DFT results

gaseous Te(NMe2)(OH)⁺, doublet, cation of: (dimethylamido)(hydroxo)tellurium by ωB97X-D3(BJ) -> zero-point energy correction 2.614 eV
amorphous Si<sub>3</sub>N<sub>4</sub> with 4.3×10¹⁴ cm⁻² NH<sub>2</sub> and 4.3×10¹⁴ cm⁻² NH, MoO2Cl2 adsorbed on a full inhibitor layer of benzoic acid (bound by PhCOOH + NH2* → C7H5O2* + NH3; 4.3 per nm²), less one molecule per cell,, surface cell area 1.16 nm² by optB88-vdW//r2SCAN+rVV10 (remark: not checked against measurements; one patch of a glass that a learned potential made; the slab has a lower form) -> adsorption energy for molecular (undissociated) adsorption, negative if favorable -0.76 eV
two-atom system of uncharged O and V in free space, lowest-energy state found, with respect to the isolated atoms by scalar-relativistic PBE0 (remark: not checked against measurements) -> E<sub>int</sub> at R = 0.9 Å 33.43 eV, E<sub>int</sub> at R = 1 Å 16.80 eV, E<sub>int</sub> at R = 1.1 Å 6.701 eV, E<sub>int</sub> at R = 1.2 Å 0.426 eV, E<sub>int</sub> at R = 1.3 Å -3.310 eV, E<sub>int</sub> at R = 1.4 Å -5.305 eV
the reaction Al(dmap)I2* → AlI2* + dmap* on Al/Ni-terminated NiAl(110), dmap: 1-dimethylamino-2-propoxide by harmonic transition-state theory on optB88-vdW//rev-vdW-DF2 (remark: the same calculation in rev-vdW-DF2 missed its lab check on barriers; a bond is so stretched that an adsorbate may be little more than its pieces; the barrier may be far too high, as the path may not begin at the reactant's lowest pose; DFT didn't follow the whole path) -> decadic logarithm of the forward rate coefficient in s⁻¹ at 200 °C 3.6, decadic logarithm of the forward rate coefficient in s⁻¹ at 300 °C 5.4, decadic logarithm of the forward rate coefficient in s⁻¹ at 400 °C 6.6
amorphous In-Ga-Zn oxide (In:Ga:Zn = 10:1:1), H atom (neighbours In at 1.80 Å (which has 4 O), In at 1.99 Å (5 O); nearest O at 2.45 and 2.56 Å) at an O vacancy holding one H (charge -1; as H on metal; the missing O was bonded to 4 In; nearest metals In at 2.2 Å, In at 2.4 Å, In at 2.5 Å, In at 2.6 Å and In at 2.6 Å) by HSE06 on r2SCAN geometries (remark: such values missed their lab check, which had only other elements; a learned potential made the glass; it may ionize in a larger cell; metals trap two of the electrons, and in HSE06 such forms are almost never as stable as charge +1) -> nuclear quadrupole coupling constant C_Q of ²H 0.065 MHz, quadrupole asymmetry parameter η 0.29
Au interstitial in a-Ta<sub>50</sub>N<sub>32</sub>O<sub>18</sub>, starting positions at the largest voids, after relaxation, mean over sites by DFT-r2SCAN (remark: not checked against measurements; a learned potential made the glass) -> dissolution energy relative to bulk Au 0.91 eV
hydroxylated wurtzite ZnO(0001), with 5.6 bridging OH per nm², surface Zn atom (bonded to 4 O; 1.3 Å below the adsorbate-free surface's top heavy atom; one of 2 alike) beside the adsorbed product of the step O-H* + AlCl3 → O-AlCl2* + HCl, coverage 0.92 per nm² by r2SCAN ΔSCF on r2SCAN+rVV10 geometries (remark: its lab check passed, but had no case like this; the slab has an unscreened polarization field; the product may have lower forms) -> final-state component of the Zn 2p3/2 CLS (referenced to the substrate line) 0.22 eV
amorphous HfO<sub>2</sub> with 6.7×10¹⁴ OH/cm², tricarbonyl(trimethylenemethane)ruthenium adsorbed on a full inhibitor layer of aniline (bound by aniline + OH* → C6H6N* + H2O; 4.2 per nm²), less one molecule per cell,, surface cell area 1.19 nm² by HSE06-D3(BJ)//r2SCAN+rVV10 (remark: not checked against measurements; one patch of a glass that a learned potential made) -> adsorption energy for molecular (undissociated) adsorption, negative if favorable -0.54 eV
gas-phase dissociative ionization e⁻ + Zr(OtBu) → Zr⁺ + OtBu + 2 e⁻ by ωB97M-V//ωB97X-D3(BJ) (remark: not checked against measurements; an atom's spin-orbit lowering may be too small) -> E<sub>th</sub> (thermochemical, 0 K) 11.44 eV
gas-phase reaction TiCl<sub>2</sub>Br<sub>2</sub>⁻ → TiCl<sub>2</sub>Br + Br⁻ by ωB97M-V//ωB97X-D3(BJ) (remark: not checked against measurements; unsure, as CCSD(T) disagrees) -> 0 K dissociation energy 2.82 eV
H2Se adsorbed on Si(100)-(2×1), with one OH and one H on each dimer, and every OH on the same side of the row, coverage 0.85 per nm², intact by ωB97M-V//r2SCAN+rVV10 (remark: not checked against measurements) -> ΔE<sub>ads</sub> (negative means binding) -0.35 eV
a-InGaZnO<sub>4</sub> with OH coverage of 6.9 nm⁻², surface Ga atom (bonded to 4 O, and to O of the adsorbate; 2.3 Å below the adsorbate-free surface's top heavy atom) beside intact adsorbed iPrOH, areal coverage of 0.86 per square nanometer by PBEsol ΔSCF on r2SCAN+rVV10 geometries (remark: its lab check passed, but had no case like this; one small patch, and a learned potential made the glass; the surface is metastable, as it has a lower form; its calibration, in a metal, may not carry over) -> Ga 2p3/2 XPS binding energy referred to the vacuum level of the surface before adsorption and calibrated to a single measured peak 1122.02 eV
tetragonal (P42/nmc) HfO<sub>2</sub> doped with 12.5 at.% Ti (cation basis), in-plane cell vectors of the polar phase's (111) plane scaled by -2% biaxial strain, own orientation of lowest energy, one special quasi-random Hf<sub>28</sub>Ti<sub>4</sub>O<sub>64</sub> cell by DFT (LDA) (remark: not checked against measurements; the tetragonal cell is distorted, and is tetragonal only on average) -> pseudocubic short-axis length 4.984 Å, median of the three pseudocubic lattice parameters 4.995 Å, longest pseudocubic lattice constant 5.117 Å
the transition state for diffusion of F into the W(110) surface, 1.8 F atoms/nm², between its most stable site up to 2.15 Å deep and that 2.15 to 4.3 Å deep by rev-vdW-DF2 -> smaller of the two fluorine normal-mode frequencies transverse to the reaction path with the host immobilized 527 1/cm, F local vibrational mode (LVM) frequency, higher of two normal to the migration path, host frozen 676 1/cm
F⁻-induced scission of the Y–O bond of Y(OH)<sub>2</sub>(H<sub>2</sub>O)-OSi(OH)<sub>3</sub> (a model cluster for Y silicate) in water, explicit solvation by 3 further H2O, 1 mol dm⁻³ etchant, mechanism in which the metal first coordinates the new ligand by LC-ωPBE-D3(BJ)/SMD//B3LYP-D4 (remark: this method missed its lab check; in ωB97M-V/SMD it lies below a neighboring minimum, so is no barrier from that side; the vibrations don't confirm a saddle; includes the metal's uptake of water; the metal may hold too few waters; forms with a further bridge, which can be much lower, were left out) -> TS3 free energy vs. free reactants (Y-O bond rupture, 25 °C) -10.8 kJ mol⁻¹
wurtzite AlN containing 33.3 at.% yttrium relative to total cations, (0001) film, ε<sub>xx</sub> = ε<sub>yy</sub> = +1%, single SQS cell (Al<sub>32</sub>Y<sub>16</sub>N<sub>48</sub>) by r2SCAN+rVV10 -> average volume per cation 25.28 Å³, axial ratio c/a 1.513, internal parameter u averaged over the cell 0.3981, average in-plane normal stress, (σ<sub>1</sub> + σ<sub>2</sub>)/2, tension positive 2.5 GPa